| Crystal | Case | Theory | Remark | ⁶⁷Zn NQCC (C_Q) [MHz] |
|---|---|---|---|---|
| amorphous In-Zn oxide (In:Zn = 1:3) | Zn atom (bonded to 4 O; 2.81 Å from the defect) at an O vacancy holding one H (charge -1; as H on metal; the missing O was bonded to 1 In and 3 Zn; nearest metals Zn at 1.5 Å, Zn at 1.8 Å, In at 2.0 Å, Zn at 2.5 Å and Zn at 3.1 Å) | HSE06 on r²SCAN geometries | such values missed their lab check; a learned potential made the glass; it may ionize in a larger cell; metals trap two of the electrons, and in HSE06 such forms are almost never as stable as charge +1 | 36.2 |